Simulation summary

## FeCoPdNi in #160
DFT-PBEsol results
remark: doubtful: it includes the strain energy of another functional's geometry
formation energy: 0.1 eV per atom

## ordered Cs₀.₂₅K₀.₇₅CdSb in #10
DFT-PBEsol results
remark: doubtful: it includes the strain energy of another functional's geometry
formation energy: -0.4 eV per atom

## LaCoNiGe₂ in #129, superlattice with 1/1 periodicity
DFT (LDA) results
remark: doubtful: it includes the strain energy of another functional's geometry
formation energy: -0.7 eV per atom

## Sn2Pb2Se2TeS in P4/mmm, 1 + 1 superlattice
SevenNet-l3i5 (machine-learned potential) results
formation energy: -0.4 eV per atom

## CdInAlS₄, isolated sheet
MACE-MPA-0 (machine-learned potential) results
remark: doubtful: it includes the strain energy of another functional's geometry
formation energy: -0.7 eV per atom

## ordered Cd₀.₅Hg₀.₅Te in #156
DFT-PBEsol results
formation energy: -0.2 eV per atom

## ordered Hg₀.₅Zn₀.₅S₀.₅Se₀.₅ in #156
SCAN results
remark: doubtful: it includes the strain energy of another functional's geometry
formation energy: -0.5 eV per atom

## GeSb2Te4, sheet
PBE+D2 results
remark: doubtful: it includes the strain energy of another functional's geometry
formation energy: -0.1 eV per atom

## Ru₂NiPtGeSi₃ in #6, superlattice with 2/2 periodicity
MACE-MPA-0 (machine-learned potential) results
formation energy: -0.5 eV per atom

## SnGeSe2 in Cmc21
PET-OMAD-S (machine-learned potential) results
formation energy: -0.3 eV per atom

## ordered Mo₀.₅W₀.₅SeTe in #156, superlattice with 2/2 periodicity
optB88-vdW results
remark: doubtful: it includes the strain energy of another functional's geometry
formation energy: -0.2 eV per atom

## ordered CsTaSe₁.₅S₁.₅ in #156, superlattice with 1/1 periodicity
DFT-PBE results
remark: doubtful: it includes the strain energy of another functional's geometry
formation energy: -1.1 eV per atom

## YNbN₂S in #187
DFT-PBEsol results
formation energy: -1.5 eV per atom

## SbSI in Pnma
PET-OMat-S+D3(BJ) (machine-learned potential) results
formation energy: -0.5 eV per atom
observed: SbSI (phase not stated): formation enthalpy -25.4 kcal/mol (vapour pressure measurement)

## ZrSeTe, isolated sheet
PBE+D3(BJ) results
formation energy: -1.0 eV per atom

## PdAs₂ in #15
DFT-PBEsol results
formation energy: -0.3 eV per atom

## Ga₂AlAs₂Sb in #44
DFT (LDA) results
remark: doubtful: it includes the strain energy of another functional's geometry
formation energy: -0.3 eV per atom

## ZrSnS₃Se in #156
PBE+D3(BJ) results
formation energy: -1.0 eV per atom

## vacancy-ordered double perovskite Cs₂SnCl₆ in #225
PET-OMat-S (machine-learned potential) results
formation energy: -1.7 eV per atom

## InGaSb2 in P3m1, 3 + 3 superlattice
PET-MAD-S 1.6 (machine-learned potential) results
formation energy: -0.2 eV per atom

## ordered Ga₀.₇₅Al₀.₂₅P₀.₅As₀.₅ in #8
DFT-PBE results
formation energy: -0.4 eV per atom

## Ga2SbBi in R3m
DFT-PBEsol results
formation energy: 0.0 eV per atom

## Ti2TaNbMo4 in P2/m, 1 + 1 superlattice
r²SCAN+SOC results
remark: doubtful: it includes the strain energy of another functional's geometry
formation energy: -0.1 eV per atom

## Si₆GeCSn₄ in #7, superlattice with 2/2 periodicity
LAK results
remark: doubtful: it includes the strain energy of another functional's geometry
formation energy: 0.3 eV per atom

## MgCdSeS in I212121, 1 + 1 superlattice
revPBE results
formation energy: -1.0 eV per atom

## YAl₂SiGe in #156, superlattice with 1/1 periodicity
DFT-PBEsol results
formation energy: -0.4 eV per atom

## ordered YHf₀.₅Ti₀.₅C₄ in #47, superlattice with 2/2 periodicity
DFT-PBE results
remark: doubtful: it includes the strain energy of another functional's geometry
formation energy: 0.2 eV per atom

## Co₃Ni₃N₂ in #149, superlattice with 2/2 periodicity
MACE-MPA-0 (machine-learned potential) results
formation energy: 0.0 eV per atom

## MgInNb₆ in #200, superlattice with 1/1 periodicity
DFT-PBEsol results
formation energy: 0.1 eV per atom

## GaSb, isolated sheet
DFT (LDA) results
formation energy: 0.2 eV per atom

## ZrTi2PdSi4 in Pm
PET-OMat-S (machine-learned potential) results
formation energy: -0.6 eV per atom

## HfSn₃S₈ in #166
DFT-PBEsol results
formation energy: -0.7 eV per atom